Relaxed structures from a DFT study of Bi at the coincidence interface of Cu(001) with TiN(001)

They can include metastable forms and reference structures, such as a clean host or a free molecule. Learned potentials proposed many of the starting structures, and made any amorphous part.

A periodic cell (BiCu104N36Ti36), relaxed in r2SCAN with the first 31 atoms held:
177
Lattice="-7.5849 5.0566 0 -5.0566 -7.5849 0 3.7924 -2.5283 23.6599" pbc="T T T"
Ti -2.956 -7.203 19.231
Ti -5.434 -5.484 19.231
N -3.381 -5.057 19.236
Ti -1.305 -4.626 19.229
Ti -8.009 -3.838 19.235
Ti -3.754 -2.96 19.229
N -1.678 -2.529 19.236
Ti 0.374 -2.102 19.231
N 2.525 -1.682 19.234
Ti -2.104 -0.383 19.231
N -0.001 -0.001 19.191
Ti -4.635 1.309 19.235
N -2.529 1.681 19.234
N -0.866 -6.723 19.313
N 0.861 -4.191 19.315
N -5.921 -3.395 19.315
Ti -6.322 -1.265 19.269
N -4.193 -0.863 19.313
Cu -1.182 -6.408 21.412
Cu 1.172 -3.877 21.412
Cu -6.232 -3.709 21.412
Cu -3.877 -1.178 21.412
Cu -6.346 -6.317 21.674
Cu -3.788 -6.297 21.678
Cu -1.272 -1.289 21.678
Cu 1.286 -1.269 21.674
Cu -1.25 -8.886 21.751
Cu -3.756 -3.778 21.751
Cu -1.303 -3.808 21.751
Cu -3.809 1.3 21.751
Cu -6.322 -1.265 21.855
Cu -5.051 -6.329 1.517
Cu -10.1 -3.799 1.514
Cu -7.578 -3.79 1.508
Cu -5.033 -3.809 1.535
Cu -2.512 -3.798 1.528
Cu -10.084 -1.261 1.534
Cu -7.57 -1.28 1.526
Cu -5.044 -1.255 1.527
Cu -2.524 -1.274 1.536
Cu -7.577 1.271 1.537
Cu -5.034 1.262 1.51
Cu -2.511 1.266 1.51
Cu -7.557 3.796 1.515
Cu -8.826 -5.056 3.29
Cu -6.31 -5.061 3.282
Cu -3.767 -5.074 3.305
Cu -11.346 -2.529 3.299
Cu -8.835 -2.545 3.311
Cu -6.304 -2.542 3.294
Cu -3.771 -2.534 3.302
Cu -1.236 -2.524 3.303
Cu -8.823 -0.01 3.313
Cu -6.296 0.004 3.29
Cu -3.761 0.01 3.299
Cu -1.239 -0.008 3.291
Cu -6.288 2.533 3.29
Cu -5.031 -1.267 5.041
Cu -5.048 -6.322 5.057
Cu -10.085 -3.818 5.112
Cu -7.56 -3.827 5.083
Cu -5.046 -3.821 5.052
Cu -2.497 -3.798 5.063
Cu -10.091 -1.285 5.101
Cu -7.543 -1.275 5.058
Cu -2.485 -1.252 5.072
Cu 0.051 -1.259 5.069
Cu -7.533 1.274 5.058
Cu -5.019 1.285 5.066
Cu -2.487 1.278 5.077
Cu -3.823 -5.079 6.829
Cu -8.78 -2.557 6.818
Cu -6.265 -2.572 6.817
Cu -3.784 -2.547 6.783
Cu -1.179 -2.495 6.812
Cu -8.769 0.03 6.801
Cu -6.26 0.007 6.821
Cu -3.767 0.018 6.784
Cu -3.807 -7.616 6.858
Cu -1.214 0.073 6.871
Cu -6.284 2.485 6.92
Cu -3.72 2.48 6.932
Cu -6.292 -5.076 6.95
Cu -2.463 -6.306 8.438
Cu -2.488 -3.752 8.422
Cu -2.531 -1.154 8.426
Cu -7.485 -1.199 8.512
Cu -5.015 -1.43 8.596
Cu -7.437 -3.728 8.656
Cu -0.089 -1.269 8.704
Cu -4.958 0.991 8.678
Cu -4.999 -6.354 8.782
Cu -4.957 -3.876 8.791
Cu -7.599 1.287 8.813
Cu -2.491 1.404 9.113
Bi -10.072 -4.002 9.3
Cu -3.259 -5.033 10.236
Cu -1.783 -2.433 10.241
Cu -6.302 -2.521 10.401
Cu -8.739 -1.839 10.389
Cu -3.686 -0.556 10.381
Cu -6.305 -0.109 10.42
Cu -1.195 -0.105 10.56
Cu -3.73 -7.258 10.872
Cu -5.62 -5.251 10.96
Cu -1.016 -4.556 11.046
Cu -4.015 -2.921 11.036
Cu 0.487 -2.298 11.037
Cu -7.933 -4.165 11.082
Cu -4.614 1.518 11.11
N -2.991 -7.178 12.941
N -5.508 -5.469 13.004
Ti -3.385 -5.088 12.952
N -1.268 -4.641 13.011
Ti -10.136 -4.152 13.018
N -8.031 -3.789 13.025
Ti -5.925 -3.343 13.026
N -3.815 -2.948 13.005
Ti -1.72 -2.487 12.963
N 0.419 -2.113 13.019
Ti -8.371 -1.673 12.982
N -6.331 -1.261 13.04
Ti -4.27 -0.847 12.996
N -2.113 -0.417 12.997
Ti -0.057 -0.007 13.033
Ti -6.73 0.812 13.043
N -4.644 1.265 13.04
Ti -2.518 1.609 13.024
N -3.382 -5.06 15.02
N -1.701 -2.531 15.028
N -0.012 -0.001 15.047
N -2.538 1.684 15.048
N -5.07 3.374 15.042
Ti -2.952 -7.151 15.077
Ti -5.486 -5.467 15.081
Ti -1.285 -4.634 15.076
Ti -8.021 -3.794 15.083
N -5.91 -3.372 15.069
Ti -3.796 -2.959 15.077
Ti 0.404 -2.116 15.084
N -8.439 -1.684 15.053
Ti -6.332 -1.267 15.131
N -4.227 -0.847 15.063
Ti -2.134 -0.435 15.104
N -6.752 0.842 15.074
Ti -4.639 1.272 15.091
Ti -2.538 -9.259 17.164
N -2.953 -7.164 17.189
Ti -0.843 -6.742 17.192
N -5.479 -5.475 17.191
Ti -3.37 -5.07 17.163
N -1.269 -4.635 17.194
Ti 0.837 -4.223 17.19
N -8.008 -3.792 17.202
Ti -5.906 -3.363 17.191
N -3.8 -2.953 17.195
Ti -1.698 -2.52 17.165
N 0.411 -2.11 17.192
N -6.327 -1.265 17.243
Ti -4.226 -0.847 17.194
N -2.116 -0.422 17.202
Ti -0.005 -0.001 17.159
N -4.644 1.263 17.205
Ti -2.529 1.677 17.163
Cu -5.051 -7.586 23.404
Cu -2.506 -7.561 23.38
Cu 0.012 -7.614 23.416
Cu -2.497 -5.09 23.422
Cu -0.019 -5.061 23.42
Cu -7.542 -5.034 23.417
Cu -5.075 -5.043 23.381
Cu 2.499 -2.554 23.417
Cu -5.022 -2.525 23.417
Cu -2.545 -2.5 23.425
Cu 0.029 -2.546 23.382
Cu -5.052 0.021 23.419
Cu -2.539 -0.027 23.38

A periodic cell (BiCu104N36Ti36), relaxed in r2SCAN with the first 31 atoms held:
177
Lattice="-7.5849 5.0566 0 -5.0566 -7.5849 0 3.7924 -2.5283 23.6599" pbc="T T T"
Ti -2.956 -7.203 19.231
Ti -5.434 -5.484 19.231
N -3.381 -5.057 19.236
Ti -1.305 -4.626 19.229
Ti -8.009 -3.838 19.235
Ti -3.754 -2.96 19.229
N -1.678 -2.529 19.236
Ti 0.374 -2.102 19.231
N 2.525 -1.682 19.234
Ti -2.104 -0.383 19.231
N -0.001 -0.001 19.191
Ti -4.635 1.309 19.235
N -2.529 1.681 19.234
N -0.866 -6.723 19.313
N 0.861 -4.191 19.315
N -5.921 -3.395 19.315
Ti -6.322 -1.265 19.269
N -4.193 -0.863 19.313
Cu -1.182 -6.408 21.412
Cu 1.172 -3.877 21.412
Cu -6.232 -3.709 21.412
Cu -3.877 -1.178 21.412
Cu -6.346 -6.317 21.674
Cu -3.788 -6.297 21.678
Cu -1.272 -1.289 21.678
Cu 1.286 -1.269 21.674
Cu -1.25 -8.886 21.751
Cu -3.756 -3.778 21.751
Cu -1.303 -3.808 21.751
Cu -3.809 1.3 21.751
Cu -6.322 -1.265 21.855
Cu -5.01 -6.358 1.523
Cu -10.057 -3.832 1.511
Cu -7.531 -3.823 1.518
Cu -4.99 -3.836 1.535
Cu -2.471 -3.824 1.529
Cu -10.042 -1.288 1.53
Cu -7.526 -1.311 1.517
Cu -5 -1.289 1.526
Cu -2.482 -1.307 1.539
Cu -7.535 1.241 1.535
Cu -4.996 1.227 1.509
Cu -2.469 1.237 1.52
Cu -7.518 3.762 1.514
Cu -8.771 -5.104 3.298
Cu -6.24 -5.101 3.296
Cu -3.701 -5.109 3.306
Cu -11.284 -2.582 3.283
Cu -8.764 -2.581 3.294
Cu -6.232 -2.577 3.3
Cu -3.707 -2.582 3.316
Cu -1.17 -2.579 3.315
Cu -1.176 -0.061 3.294
Cu -8.755 -0.047 3.309
Cu -6.245 -0.045 3.29
Cu -3.71 -0.038 3.292
Cu -6.234 2.476 3.292
Cu -4.931 -6.405 5.046
Cu -10.013 -3.855 5.078
Cu -4.95 -3.865 5.071
Cu -2.404 -3.869 5.095
Cu -7.489 -3.848 5.071
Cu -10 -1.35 5.063
Cu -7.469 -1.326 5.075
Cu -4.953 -1.306 5.059
Cu -2.414 -1.314 5.064
Cu 0.147 -1.329 5.078
Cu -7.447 1.194 5.106
Cu -4.963 1.201 5.068
Cu -2.409 1.199 5.053
Cu -6.177 -5.169 6.806
Cu -3.649 -5.211 6.825
Cu -6.201 -2.591 6.822
Cu -3.705 -2.566 6.803
Cu -1.103 -2.574 6.798
Cu -3.644 -0.051 6.833
Cu -1.075 -0.057 6.833
Cu -3.682 2.435 6.8
Cu -3.627 -7.687 6.938
Cu -8.771 -2.603 6.866
Cu -8.674 -0.124 6.854
Cu -6.123 -0.095 6.915
Cu -6.138 2.463 6.925
Cu -7.549 -3.941 8.443
Cu -2.406 -3.844 8.407
Cu -4.924 -3.922 8.48
Cu -2.41 -1.312 8.496
Cu 0.112 -1.305 8.647
Cu -2.299 -6.396 8.746
Cu -7.372 -1.508 8.685
Cu -4.568 1.204 8.712
Cu -2.153 1.163 8.687
Cu -4.778 -6.412 8.786
Cu -4.891 -1.443 8.815
Cu -10.072 -3.917 9.068
Bi -7.165 1.094 9.285
Cu -3.534 -4.801 10.22
Cu -6.247 -3.272 10.286
Cu -1.698 -2.611 10.344
Cu -3.436 -0.248 10.418
Cu -1.017 -0.221 10.441
Cu -8.101 -5.078 10.454
Cu -8.548 -2.594 10.465
Cu -3.354 -7.162 10.931
Cu -5.669 -5.513 11.027
Cu -1.313 -5.186 10.963
Cu -4.038 -2.582 11
Cu -6.237 -1.014 11.035
Cu 0.665 -1.892 11.072
Cu -5.048 1.381 11.125
N -3.016 -7.146 12.986
N -5.535 -5.453 13.004
Ti -3.408 -5.035 12.96
N -1.303 -4.625 12.955
Ti -10.086 -4.152 13.015
N -8.064 -3.764 13.023
Ti -5.984 -3.347 12.98
N -3.851 -2.91 12.991
Ti -1.764 -2.441 12.963
N 0.363 -2.093 13.018
Ti -8.453 -1.706 13.035
N -6.375 -1.225 13.03
Ti -4.257 -0.789 13.044
N -2.166 -0.389 13.024
Ti -0.079 0.025 13.013
Ti -6.855 0.867 13.044
N -4.696 1.295 13.044
Ti -2.583 1.676 12.999
N -3.409 -5.038 15.02
N -1.731 -2.51 15.027
N -0.038 0.021 15.039
N -2.564 1.705 15.048
N -5.093 3.393 15.044
Ti -2.989 -7.144 15.077
Ti -5.511 -5.445 15.073
Ti -1.318 -4.612 15.083
Ti -8.028 -3.782 15.11
N -5.934 -3.353 15.052
Ti -3.834 -2.936 15.077
Ti 0.375 -2.091 15.075
N -8.465 -1.668 15.071
Ti -6.359 -1.251 15.111
N -4.257 -0.822 15.074
Ti -2.149 -0.403 15.108
N -6.786 0.86 15.069
Ti -4.683 1.298 15.093
Ti -2.543 -9.259 17.164
N -2.967 -7.156 17.19
Ti -0.855 -6.732 17.188
N -5.488 -5.468 17.188
Ti -3.378 -5.05 17.16
N -1.283 -4.627 17.195
Ti 0.815 -4.211 17.191
N -8.02 -3.783 17.214
Ti -5.921 -3.36 17.195
N -3.814 -2.943 17.195
Ti -1.709 -2.516 17.163
N 0.401 -2.098 17.191
N -6.337 -1.256 17.23
Ti -4.235 -0.837 17.191
N -2.126 -0.411 17.206
Ti -0.02 0.006 17.162
N -4.658 1.27 17.207
Ti -2.54 1.692 17.165
Cu -5.027 -7.603 23.407
Cu -2.486 -7.577 23.384
Cu 0.033 -7.632 23.416
Cu -5.053 -5.061 23.383
Cu -2.475 -5.111 23.416
Cu 0.002 -5.072 23.419
Cu -7.523 -5.047 23.416
Cu 0.052 -2.561 23.378
Cu 2.519 -2.567 23.422
Cu -5.004 -2.536 23.416
Cu -2.521 -2.518 23.426
Cu -5.03 0.004 23.418
Cu -2.518 -0.04 23.38

A periodic cell (BiCu104N36Ti36), relaxed in r2SCAN with the first 31 atoms held:
177
Lattice="-7.5849 5.0566 0 -5.0566 -7.5849 0 3.7924 -2.5283 23.6599" pbc="T T T"
Ti -2.956 -7.203 19.231
Ti -5.434 -5.484 19.231
N -3.381 -5.057 19.236
Ti -1.305 -4.626 19.229
Ti -8.009 -3.838 19.235
Ti -3.754 -2.96 19.229
N -1.678 -2.529 19.236
Ti 0.374 -2.102 19.231
N 2.525 -1.682 19.234
Ti -2.104 -0.383 19.231
N -0.001 -0.001 19.191
Ti -4.635 1.309 19.235
N -2.529 1.681 19.234
N -0.866 -6.723 19.313
N 0.861 -4.191 19.315
N -5.921 -3.395 19.315
Ti -6.322 -1.265 19.269
N -4.193 -0.863 19.313
Cu -1.182 -6.408 21.412
Cu 1.172 -3.877 21.412
Cu -6.232 -3.709 21.412
Cu -3.877 -1.178 21.412
Cu -6.346 -6.317 21.674
Cu -3.788 -6.297 21.678
Cu -1.272 -1.289 21.678
Cu 1.286 -1.269 21.674
Cu -1.25 -8.886 21.751
Cu -3.756 -3.778 21.751
Cu -1.303 -3.808 21.751
Cu -3.809 1.3 21.751
Cu -6.322 -1.265 21.855
Cu -5.113 -6.361 1.525
Cu -10.164 -3.834 1.511
Cu -7.633 -3.819 1.507
Cu -5.095 -3.836 1.537
Cu -2.576 -3.827 1.521
Cu -10.144 -1.292 1.528
Cu -7.624 -1.31 1.518
Cu -5.105 -1.288 1.521
Cu -2.59 -1.308 1.531
Cu -7.633 1.24 1.529
Cu -5.099 1.222 1.508
Cu -2.572 1.233 1.515
Cu -7.62 3.761 1.523
Cu -6.396 -5.094 3.288
Cu -3.845 -5.118 3.295
Cu -11.434 -2.58 3.304
Cu -8.917 -2.579 3.285
Cu -6.388 -2.569 3.305
Cu -3.868 -2.576 3.311
Cu -1.335 -2.583 3.293
Cu -8.898 -0.054 3.296
Cu -6.39 -0.054 3.305
Cu -3.867 -0.052 3.301
Cu -1.34 -0.06 3.29
Cu -6.381 2.469 3.293
Cu -3.863 2.478 3.271
Cu -5.16 -6.376 5.032
Cu -7.706 -3.856 5.047
Cu -0.091 -1.359 5.045
Cu -2.635 1.209 5.048
Cu -10.179 -3.876 5.07
Cu -5.126 -3.863 5.052
Cu -2.59 -3.875 5.063
Cu -10.169 -1.335 5.078
Cu -7.692 -1.334 5.105
Cu -5.161 -1.317 5.107
Cu -2.623 -1.339 5.07
Cu -7.667 1.196 5.078
Cu -5.13 1.216 5.065
Cu -3.931 -7.674 6.711
Cu -6.457 -5.119 6.768
Cu -3.865 -5.149 6.835
Cu -6.468 -2.672 6.796
Cu -3.858 -2.641 6.818
Cu -1.412 -0.069 6.799
Cu -6.473 -0.016 6.838
Cu -3.902 -0.03 6.841
Cu -8.994 -2.68 6.927
Cu -1.33 -2.637 6.85
Cu -8.97 -0.095 6.93
Cu -6.335 2.459 6.874
Cu -3.867 2.447 6.957
Cu -5.264 -1.404 8.382
Cu -5.362 -6.316 8.478
Cu -2.656 -1.326 8.516
Cu 0.01 -1.293 8.466
Cu -2.986 -6.694 8.622
Cu -5.044 -3.893 8.6
Cu -7.515 -4.085 8.728
Cu -2.581 -3.85 8.739
Cu -5.164 1.135 8.661
Cu -7.658 1.329 8.739
Cu -2.736 1.094 8.943
Cu -10.07 -4.042 9.188
Bi -8.08 -1.49 9.351
Cu -1.366 -2.231 10.238
Cu -3.836 -5.26 10.301
Cu -4.199 -0.731 10.276
Cu -4.853 -7.573 10.366
Cu -5.935 -2.682 10.431
Cu -6.403 0.188 10.507
Cu -6.242 -5.311 10.604
Cu 0.931 -2.337 10.88
Cu -1.411 -4.537 11.015
Cu -3.578 -2.967 11.014
Cu -4.352 1.584 10.994
Cu -2.61 -7.292 11.08
Cu -8.153 -3.809 11.087
Cu -2.097 -0.066 11.072
Ti -5.023 -7.533 12.961
N -2.902 -7.141 13.019
Ti -7.53 -5.849 13.048
N -5.448 -5.438 13.007
Ti -3.367 -5.047 12.999
N -1.218 -4.619 13.002
Ti -10.089 -4.202 13.046
N -7.968 -3.757 13.048
Ti -5.857 -3.371 13.001
N -3.756 -2.926 13.006
Ti -1.621 -2.484 12.978
N 0.479 -2.097 12.963
Ti -8.318 -1.641 13.036
N -6.295 -1.238 13.018
Ti -4.243 -0.814 12.955
N -2.066 -0.389 13.018
Ti -6.699 0.868 13.028
N -4.58 1.303 13.023
N -5.031 -7.567 15.023
N -3.341 -5.037 15.037
N -1.659 -2.507 15.026
N -4.189 -0.825 15.047
Ti -2.922 -7.143 15.081
N -7.555 -5.879 15.061
Ti -5.442 -5.459 15.102
Ti -1.244 -4.614 15.088
N -10.088 -4.196 15.059
Ti -7.976 -3.763 15.104
N -5.869 -3.349 15.064
Ti -3.763 -2.917 15.076
Ti 0.443 -2.082 15.083
N -8.396 -1.663 15.064
Ti -6.282 -1.246 15.118
Ti -2.088 -0.408 15.072
N -6.715 0.862 15.068
Ti -4.606 1.272 15.097
Ti -2.527 -9.265 17.163
Ti -5.046 -7.575 17.165
N -2.935 -7.157 17.193
Ti -0.82 -6.727 17.192
Ti -7.566 -5.894 17.165
N -5.463 -5.47 17.202
Ti -3.36 -5.053 17.161
N -1.254 -4.625 17.198
Ti 0.854 -4.21 17.188
N -7.993 -3.782 17.21
Ti -5.883 -3.36 17.194
N -3.779 -2.939 17.194
Ti -1.674 -2.516 17.162
N 0.426 -2.099 17.191
N -6.308 -1.256 17.239
Ti -4.216 -0.836 17.198
N -2.1 -0.413 17.189
N -4.626 1.269 17.206
Cu -2.535 -7.58 23.386
Cu -0.02 -7.627 23.414
Cu -7.578 -5.053 23.426
Cu -5.105 -5.058 23.376
Cu -2.527 -5.105 23.42
Cu -0.055 -5.083 23.414
Cu 0.003 -2.56 23.38
Cu 2.469 -2.572 23.415
Cu -5.056 -2.546 23.417
Cu -2.574 -2.513 23.418
Cu -5.081 0.012 23.418
Cu -2.569 -0.042 23.377
Cu -0.024 -0.018 23.406

A periodic cell (Cu105N36Ti36), relaxed in r2SCAN with the first 31 atoms held:
177
Lattice="-7.5849 5.0566 0 -5.0566 -7.5849 0 3.7924 -2.5283 23.6599" pbc="T T T"
Ti -2.956 -7.203 19.231
Ti -5.434 -5.484 19.231
N -3.381 -5.057 19.236
Ti -1.305 -4.626 19.229
Ti -8.009 -3.838 19.235
Ti -3.754 -2.96 19.229
N -1.678 -2.529 19.236
Ti 0.374 -2.102 19.231
N 2.525 -1.682 19.234
Ti -2.104 -0.383 19.231
N -0.001 -0.001 19.191
Ti -4.635 1.309 19.235
N -2.529 1.681 19.234
N -0.866 -6.723 19.313
N 0.861 -4.191 19.315
N -5.921 -3.395 19.315
Ti -6.322 -1.265 19.269
N -4.193 -0.863 19.313
Cu -1.182 -6.408 21.412
Cu 1.172 -3.877 21.412
Cu -6.232 -3.709 21.412
Cu -3.877 -1.178 21.412
Cu -6.346 -6.317 21.674
Cu -3.788 -6.297 21.678
Cu -1.272 -1.289 21.678
Cu 1.286 -1.269 21.674
Cu -1.25 -8.886 21.751
Cu -3.756 -3.778 21.751
Cu -1.303 -3.808 21.751
Cu -3.809 1.3 21.751
Cu -6.322 -1.265 21.855
Cu -10.173 -3.831 1.542
Cu -7.643 -3.821 1.542
Cu -5.107 1.228 1.543
Cu -2.578 1.236 1.549
Cu -5.123 -6.36 1.553
Cu -5.105 -3.835 1.568
Cu -2.584 -3.822 1.558
Cu -10.159 -1.289 1.561
Cu -7.636 -1.308 1.55
Cu -5.111 -1.284 1.556
Cu -2.594 -1.303 1.567
Cu -7.644 1.246 1.564
Cu -7.631 3.767 1.558
Cu -6.403 -5.099 3.341
Cu -3.873 -5.116 3.348
Cu -8.936 -2.581 3.332
Cu -6.401 -2.571 3.348
Cu -8.922 -0.05 3.339
Cu -6.402 -0.047 3.344
Cu -6.395 2.483 3.341
Cu -3.875 2.481 3.328
Cu -11.45 -2.574 3.353
Cu -3.881 -2.574 3.355
Cu -1.345 -2.569 3.355
Cu -1.347 -0.051 3.353
Cu -3.871 -0.041 3.351
Cu -5.162 -6.38 5.131
Cu -10.197 -3.861 5.141
Cu -7.713 -3.856 5.114
Cu -5.166 -3.855 5.127
Cu -2.626 -3.877 5.116
Cu -10.199 -1.336 5.146
Cu -7.713 -1.333 5.131
Cu -5.176 -1.309 5.15
Cu -2.644 -1.326 5.139
Cu -0.09 -1.333 5.138
Cu -7.686 1.197 5.121
Cu -5.155 1.219 5.127
Cu -2.642 1.225 5.127
Cu -3.889 -7.674 6.897
Cu -6.477 -5.107 6.906
Cu -3.904 -5.129 6.913
Cu -1.376 -2.66 6.887
Cu -6.509 -2.626 6.882
Cu -3.914 -2.621 6.89
Cu -1.417 -0.057 6.876
Cu -6.517 -0.044 6.906
Cu -3.941 -0.005 6.919
Cu -6.382 2.444 6.927
Cu -8.973 -2.644 7.002
Cu -8.976 -0.119 6.981
Cu -3.906 2.479 7.018
Cu -5.338 -1.362 8.484
Cu -0.09 -1.387 8.532
Cu -5.295 -6.371 8.574
Cu -2.676 -1.319 8.559
Cu -2.73 -6.503 8.685
Cu -5.114 -3.859 8.72
Cu -5.23 1.199 8.748
Cu -7.615 -3.885 8.769
Cu -2.632 -3.886 8.757
Cu -7.73 1.173 8.774
Cu -2.746 1.182 8.935
Cu -7.913 -1.403 9.023
Cu -10.116 -3.908 9.195
Cu -3.874 -5.285 10.338
Cu -1.446 -2.353 10.273
Cu -4.146 -0.664 10.302
Cu -4.615 -7.681 10.377
Cu -6.157 -2.527 10.438
Cu -6.464 -0.031 10.465
Cu -6.281 -5.234 10.575
Cu -6.696 2.529 10.768
Cu -1.366 -4.745 10.908
Cu -2.398 -7.13 11.029
Cu -3.72 -2.969 10.974
Cu -1.955 -0.069 10.988
Cu -4.367 1.607 11.008
Cu -8.193 -3.765 11.079
N 0.481 -2.103 12.937
Ti -5.017 -7.527 12.962
N -2.897 -7.15 12.993
Ti -7.525 -5.858 13.027
N -5.442 -5.444 12.993
Ti -3.342 -5.052 12.98
N -1.215 -4.619 12.964
Ti -10.115 -4.179 13.009
N -7.962 -3.761 13.036
Ti -5.851 -3.379 12.992
N -3.753 -2.931 12.974
Ti -1.616 -2.506 12.956
Ti -8.289 -1.639 13.019
N -6.278 -1.241 13.007
Ti -4.224 -0.82 12.958
N -2.054 -0.387 12.977
Ti -6.698 0.855 13
N -4.574 1.296 13.002
N -5.028 -7.57 15.014
N -7.553 -5.882 15.046
N -3.334 -5.039 15.027
N -10.086 -4.197 15.039
N -1.654 -2.511 15.011
N -4.181 -0.828 15.038
Ti -2.911 -7.144 15.064
Ti -5.436 -5.458 15.09
Ti -1.237 -4.618 15.069
Ti -7.98 -3.768 15.082
N -5.864 -3.354 15.055
Ti -3.755 -2.925 15.061
Ti 0.445 -2.089 15.068
N -8.389 -1.665 15.057
Ti -6.272 -1.248 15.111
Ti -2.084 -0.412 15.055
N -6.711 0.86 15.053
Ti -4.605 1.277 15.073
Ti -2.529 -9.265 17.158
Ti -5.044 -7.577 17.156
N -2.932 -7.158 17.186
Ti -0.818 -6.73 17.186
Ti -7.564 -5.896 17.159
N -5.462 -5.471 17.195
Ti -3.358 -5.055 17.156
N -1.25 -4.627 17.19
Ti 0.857 -4.21 17.181
N -7.991 -3.783 17.202
Ti -5.881 -3.361 17.186
N -3.777 -2.94 17.187
Ti -1.67 -2.515 17.154
N 0.428 -2.101 17.184
N -6.306 -1.257 17.233
Ti -4.211 -0.838 17.188
N -2.097 -0.414 17.18
N -4.624 1.27 17.196
Cu -2.54 -7.579 23.4
Cu -0.025 -7.623 23.432
Cu -7.583 -5.053 23.44
Cu -5.107 -5.057 23.394
Cu -2.534 -5.101 23.439
Cu -0.057 -5.08 23.432
Cu -0.003 -2.557 23.4
Cu 2.465 -2.57 23.429
Cu -5.062 -2.545 23.435
Cu -2.578 -2.513 23.437
Cu -5.086 0.013 23.436
Cu -2.572 -0.041 23.394
Cu -0.028 -0.017 23.422
